Computed values

F atom loss from gaseous WF<sub>2</sub>Cl<sub>4</sub> to form WFCl<sub>4</sub> | PBE0-D3(BJ)//ωB97X-D3(BJ) (remark: not checked against measurements) | D_0: 3.86 eV